Computed values

crystal, symmetry, functional, "near-Fermi-level density of states (DOS, window half-width ≈ 0.2 eV) [states/eV per atom]"
BaZnGa2In, I-4m2, PBEsol+D3, 0.324